First-principles data

According to r2SCAN, orthorhombic ZrCu3 in Pmmn, #59 has a net magnetic moment of 0.0 μB per atom.
At the rev-vdW-DF2 level, Hf3Te2 in I4/mmm shows a net magnetic moment of 0.0 μB per atom.
At the r2SCAN level, tetragonal MgAl2SiN4 in I-42m, #121 shows a net magnetic moment of 0.0 μB per atom.
At the r²SCAN+rVV10 level, monoclinic In4Te2Se3 in C2/m, #12 shows a net magnetic moment of 0.0 μB per atom.
According to r2SCAN, tetragonal Ti4Cd3 in I4/mmm, #139 has a net magnetic moment of 0.0 μB per atom.
At the r2SCAN level, monoclinic Ag2HfTe3 in C2/m, #12 shows a net magnetic moment of 0.0 μB per atom.
According to r²SCAN+U, rhombohedral CuNbO3 in R3c, #161 has a net magnetic moment of 0.0 μB per atom.
At the HSEsol level, Ag2CuSbTe4 in I-42m shows a net magnetic moment of 0.0 μB per atom.
According to r2SCAN, InSn4Te5 in R-3m has a net magnetic moment of 0.0 μB per atom.
According to HSE06+D3, orthorhombic Cs2SnTe4 in Pnma, #62 has a net magnetic moment of 0.0 μB per atom.
According to r²SCAN+U, tetragonal CdAu2O4 in I41/amd, #141 has a net magnetic moment of 0.0 μB per atom.
At the r²SCAN+rVV10 level, monoclinic Zn3SbI2Cl in Pm, #6 shows a net magnetic moment of 0.0 μB per atom.
At the LDA level, orthorhombic LiMgVO4 in Cmcm, #63 shows a net magnetic moment of 0.0 μB per atom.
According to r²SCAN+rVV10, C49 hafnium disilicide has a net magnetic moment of 0.0 μB per atom.
At the r2SCAN level, Hf4Fe2In5 in Pbam shows a net magnetic moment of 0.0 μB per atom.
At the r2SCAN level, rhombohedral lanthanum nitride in R3m, #160 shows a net magnetic moment of 0.0 μB per atom.
According to r2SCAN, Ca2Cu3 in Cmcm has a net magnetic moment of 0.0 μB per atom.
According to r2SCAN, orthorhombic BaPtZn3 in Imma, #74 has a net magnetic moment of 0.0 μB per atom.
At the r2SCAN level, monoclinic Bi7O5F11 in C2, #5 shows a net magnetic moment of 0.0 μB per atom.
At the r2SCAN level, MnNb2O6 in Pbcn shows a net magnetic moment of 0.0 μB per atom.
At the r²SCAN+rVV10 level, Ca3ZnO in R-3c shows a net magnetic moment of 0.0 μB per atom.
According to r2SCAN, tetragonal ordered Hf0.8Zr0.2C in I4/m, #87 has a net magnetic moment of 0.0 μB per atom.
At the PBE0 level, orthorhombic CaY2BeO5 in Pna21, #33 shows a net magnetic moment of 0.0 μB per atom.
According to r2SCAN, cubic Mo3Co2N in P4132, #213 has a net magnetic moment of 0.5 μB per atom.
According to r2SCAN, tetragonal BiTh2N2 in I4/mmm, #139 has a net magnetic moment of 0.0 μB per atom.
At the r2SCAN level, tetragonal TiVFe6 in P4/mmm, #123 shows a net magnetic moment of 1.3 μB per atom.
According to r2SCAN, W2Si in P-31m has a net magnetic moment of 0.0 μB per atom.
At the r2SCAN level, monoclinic Sr3CaAu in Cm, #8 (remark: the magnetic order is undecided) shows a net magnetic moment of 0.0 μB per atom.
At the HSE06 level, tetragonal CaCu2O4 in I41/a, #88 shows a net magnetic moment of 0.0 μB per atom.
According to r2SCAN, monoclinic Bi5Ru2O12 in C2/m, #12 has a net magnetic moment of 0.0 μB per atom.
According to r2SCAN, orthorhombic ordered Mg0.5Zn0.5Ga in Pnma, #62 has a net magnetic moment of 0.0 μB per atom.
At the r2SCAN level, orthorhombic Y2Ru3Ge5 in Ibam, #72 shows a net magnetic moment of 0.0 μB per atom.